Relaxed structures from a DFT study of these cases:
- a bilayer of GaSe-type In2SSe (S-In-In-Se from the bottom) on GaSe-type In2SSe (Se-In-In-S from the bottom) in AbbA BccB stacking; sites lettered from the bottom, anions in capitals
- a bilayer of GaSe-type In2SSe (S-In-In-Se from the bottom) on GaSe-type In2SSe (Se-In-In-S from the bottom) midway between AbbA BccB and AbbA CaaC stacking; sites lettered from the bottom, anions in capitals
- a bilayer of GaSe-type In2SSe (S-In-In-Se from the bottom) on GaSe-type In2SSe (Se-In-In-S from the bottom) in AbbA AbbA stacking; sites lettered from the bottom, anions in capitals
- a bilayer of GaSe-type In2SSe (S-In-In-Se from the bottom) on GaSe-type In2SSe (Se-In-In-S from the bottom) sliding from AbbA BccB to AbbA CaaC stacking; sites lettered from the bottom, anions in capitals
- a bilayer of GaSe-type In2SSe (S-In-In-Se from the bottom) on GaSe-type In2SSe (Se-In-In-S from the bottom) with its upper layer shifted 1/6 of the cell's long diagonal from AbbA AbbA stacking; sites lettered from the bottom, anions in capitals
- a bilayer of GaSe-type In2SSe (S-In-In-Se from the bottom) on GaSe-type In2SSe (Se-In-In-S from the bottom) with its upper layer shifted 5/12 of the cell's long diagonal from AbbA AbbA stacking; sites lettered from the bottom, anions in capitals

They can include metastable forms, forms that only their symmetry keeps from distorting, and reference structures, such as a clean host or a free molecule. Many lattices were held, and may come from another functional.

A free-standing sheet (4 In, 2 S and 2 Se atoms), relaxed in r2SCAN+rVV10:
8
Lattice="3.4033 -1.9649 0 3.4033 1.9649 0 0 0 28" pbc="T T F"
Se 0 0 6.85
In 2.269 0 8.171
In 2.269 0 10.961
S 0 0 12.102
S 0 0 15.898
In 2.269 0 17.039
In 2.269 0 19.829
Se 0 0 21.15

A free-standing sheet (4 In, 2 S and 2 Se atoms), relaxed in r2SCAN+rVV10 with the layers' lateral shift held:
8
Lattice="3.4033 -1.9649 0 3.4033 1.9649 0 0 0 28" pbc="T T F"
Se 0.026 0 7.029
In 2.296 0 8.35
In 2.244 0 11.139
S 6.778 0 12.279
S 1.161 0 15.721
In 3.424 0 16.861
In 3.379 0 19.65
Se 1.11 0 20.971

A free-standing sheet (4 In, 2 S and 2 Se atoms), relaxed in r2SCAN+rVV10:
8
Lattice="3.4033 -1.9649 0 3.4033 1.9649 0 0 0 28" pbc="T T F"
Se 0 0 7.266
In 2.269 0 8.587
In 2.269 0 11.376
S 0 0 12.513
S 2.269 0 15.487
In 4.538 0 16.624
In 4.538 0 19.413
Se 2.269 0 20.734

A free-standing sheet (4 In, 2 S and 2 Se atoms), relaxed in r2SCAN+rVV10 with the layers' lateral shift held:
8
Lattice="3.4033 -1.9649 0 3.4033 1.9649 0 0 0 28" pbc="T T F"
Se 6.791 0 7.222
In 2.252 0 8.543
In 2.285 0 11.332
S 0.016 0 12.47
S 2.823 0 15.53
In 5.097 0 16.668
In 5.115 0 19.458
Se 2.846 0 20.779

A free-standing sheet (4 In, 2 S and 2 Se atoms), relaxed in r2SCAN+rVV10 with the layers' lateral shift held:
8
Lattice="3.4033 -1.9649 0 3.4033 1.9649 0 0 0 28" pbc="T T F"
Se 6.803 0 7.187
In 2.265 0 8.508
In 2.275 0 11.298
S 0.002 0 12.436
S 3.405 0 15.564
In 5.678 0 16.702
In 5.668 0 19.492
Se 3.399 0 20.813

A free-standing sheet (4 In, 2 S and 2 Se atoms), relaxed in rev-vdW-DF2:
8
Lattice="3.4269 -1.9785 0 3.4269 1.9785 0 0 0 28" pbc="T T F"
Se 0 0 6.847
In 2.285 0 8.187
In 2.285 0 10.991
S 0 0 12.149
S 0 0 15.851
In 2.285 0 17.009
In 2.285 0 19.813
Se 0 0 21.153

A free-standing sheet (4 In, 2 S and 2 Se atoms), relaxed in rev-vdW-DF2 with the layers' lateral shift held:
8
Lattice="3.4269 -1.9785 0 3.4269 1.9785 0 0 0 28" pbc="T T F"
Se 0.03 0 7.016
In 2.315 0 8.357
In 2.257 0 11.161
S 6.821 0 12.318
S 1.173 0 15.682
In 3.451 0 16.839
In 3.4 0 19.643
Se 1.115 0 20.984

A free-standing sheet (4 In, 2 S and 2 Se atoms), relaxed in rev-vdW-DF2:
8
Lattice="3.4269 -1.9785 0 3.4269 1.9785 0 0 0 28" pbc="T T F"
Se 0 0 7.258
In 2.285 0 8.599
In 2.285 0 11.403
S 0 0 12.557
S 2.285 0 15.443
In 4.569 0 16.597
In 4.569 0 19.401
Se 2.285 0 20.741

A free-standing sheet (4 In, 2 S and 2 Se atoms), relaxed in rev-vdW-DF2 with the layers' lateral shift held:
8
Lattice="3.4269 -1.9785 0 3.4269 1.9785 0 0 0 28" pbc="T T F"
Se 6.836 0 7.214
In 2.266 0 8.555
In 2.303 0 11.359
S 0.017 0 12.513
S 2.842 0 15.487
In 5.132 0 16.641
In 5.151 0 19.445
Se 2.867 0 20.786

A free-standing sheet (4 In, 2 S and 2 Se atoms), relaxed in rev-vdW-DF2 with the layers' lateral shift held:
8
Lattice="3.4269 -1.9785 0 3.4269 1.9785 0 0 0 28" pbc="T T F"
Se 6.848 0 7.177
In 2.279 0 8.518
In 2.293 0 11.322
S 0.003 0 12.477
S 3.43 0 15.523
In 5.719 0 16.678
In 5.706 0 19.482
Se 3.421 0 20.823

A free-standing sheet (4 In, 2 S and 2 Se atoms), relaxed in optB86b-vdW:
8
Lattice="3.4162 -1.9723 0 3.4162 1.9723 0 0 0 28" pbc="T T F"
Se 0 0 6.849
In 2.277 0 8.196
In 2.277 0 10.993
S 0 0 12.157
S 0 0 15.843
In 2.277 0 17.007
In 2.277 0 19.804
Se 0 0 21.151

A free-standing sheet (4 In, 2 S and 2 Se atoms), relaxed in optB86b-vdW with the layers' lateral shift held:
8
Lattice="3.4162 -1.9723 0 3.4162 1.9723 0 0 0 28" pbc="T T F"
Se 0.032 0 7.017
In 2.31 0 8.363
In 2.248 0 11.161
S 6.798 0 12.323
S 1.171 0 15.676
In 3.442 0 16.839
In 3.387 0 19.637
Se 1.11 0 20.983

A free-standing sheet (4 In, 2 S and 2 Se atoms), relaxed in optB86b-vdW:
8
Lattice="3.4162 -1.9723 0 3.4162 1.9723 0 0 0 28" pbc="T T F"
Se 0 0 7.249
In 2.277 0 8.595
In 2.277 0 11.394
S 0 0 12.553
S 2.277 0 15.448
In 4.555 0 16.607
In 4.555 0 19.405
Se 2.277 0 20.751

A free-standing sheet (4 In, 2 S and 2 Se atoms), relaxed in optB86b-vdW with the layers' lateral shift held:
8
Lattice="3.4162 -1.9723 0 3.4162 1.9723 0 0 0 28" pbc="T T F"
Se 6.814 0 7.208
In 2.258 0 8.554
In 2.297 0 11.352
S 0.019 0 12.512
S 2.832 0 15.488
In 5.115 0 16.648
In 5.136 0 19.446
Se 2.859 0 20.792

A free-standing sheet (4 In, 2 S and 2 Se atoms), relaxed in optB86b-vdW with the layers' lateral shift held:
8
Lattice="3.4162 -1.9723 0 3.4162 1.9723 0 0 0 28" pbc="T T F"
Se 6.827 0 7.171
In 2.272 0 8.517
In 2.285 0 11.316
S 0.003 0 12.476
S 3.419 0 15.524
In 5.701 0 16.684
In 5.688 0 19.483
Se 3.411 0 20.829

A free-standing sheet (4 In, 2 S and 2 Se atoms), relaxed in LDA:
8
Lattice="3.3578 -1.9386 0 3.3578 1.9386 0 0 0 28" pbc="T T F"
Se 0 0 6.958
In 2.239 0 8.281
In 2.239 0 11.024
S 0 0 12.172
S 0 0 15.828
In 2.239 0 16.976
In 2.239 0 19.719
Se 0 0 21.042

A free-standing sheet (4 In, 2 S and 2 Se atoms), relaxed in LDA with the layers' lateral shift held:
8
Lattice="3.3578 -1.9386 0 3.3578 1.9386 0 0 0 28" pbc="T T F"
Se 0.02 0 7.133
In 2.259 0 8.456
In 2.22 0 11.2
S 6.694 0 12.347
S 1.139 0 15.652
In 3.372 0 16.8
In 3.341 0 19.544
Se 1.102 0 20.867

A free-standing sheet (4 In, 2 S and 2 Se atoms), relaxed in LDA:
8
Lattice="3.3578 -1.9386 0 3.3578 1.9386 0 0 0 28" pbc="T T F"
Se 0 0 7.414
In 2.239 0 8.738
In 2.239 0 11.481
S 0 0 12.626
S 2.239 0 15.374
In 4.477 0 16.519
In 4.477 0 19.262
Se 2.239 0 20.586

A free-standing sheet (4 In, 2 S and 2 Se atoms), relaxed in LDA with the layers' lateral shift held:
8
Lattice="3.3578 -1.9386 0 3.3578 1.9386 0 0 0 28" pbc="T T F"
Se 6.699 0 7.36
In 2.222 0 8.684
In 2.255 0 11.427
S 0.016 0 12.573
S 2.786 0 15.426
In 5.031 0 16.573
In 5.045 0 19.317
Se 2.807 0 20.64

A free-standing sheet (4 In, 2 S and 2 Se atoms), relaxed in LDA with the layers' lateral shift held:
8
Lattice="3.3578 -1.9386 0 3.3578 1.9386 0 0 0 28" pbc="T T F"
Se 6.711 0 7.326
In 2.233 0 8.649
In 2.246 0 11.393
S 0.003 0 12.539
S 3.361 0 15.461
In 5.604 0 16.607
In 5.591 0 19.351
Se 3.353 0 20.674

A free-standing sheet (4 In, 2 S and 2 Se atoms), relaxed in r2SCAN+rVV10 with the layers' lateral shift held:
8
Lattice="3.4033 -1.9649 0 3.4033 1.9649 0 0 0 28" pbc="T T F"
Se 3.401 1.938 7.119
In 2.266 -0.027 8.441
In 2.273 0.024 11.23
S 3.405 -1.935 12.369
S 3.405 0.462 15.631
In 5.676 0.467 16.77
In 5.669 0.519 19.559
Se 3.401 0.518 20.881
